r2SCAN run on Cs2OsO2F4 (C2/m), -2.4% uniaxial strain along [001] finished: largest O–ligand distance in the first coordination shell = 1.737 Å, strain averaged over the two transverse directions = 0.608 %
HSE06 run on hexagonal Hf2CSi (#194) finished: N(E) within ~0.2 eV of E_F = 0.255 states/eV per atom, VRH shear modulus G = 118.0 GPa, modulus of elasticity (Hill average) = 288.1 GPa, elastic stiffness constant C11 = 311.0 GPa, elastic stiffness constant C12 = 77.41 GPa, elastic stiffness constant C13 = 113.2 GPa
PBEsol run on InGa3AsBi3 (Amm2), +0.5% biaxial strain in the (001) plane finished: strain energy = 0.297 meV/atom, average in-plane normal stress (+ tensile, − compressive) = 0.300 GPa
PET-OMAD-S (machine-learned potential) run on rhombohedral KBiSSe (#160) finished: ΔE_f = -0.8 eV atom⁻¹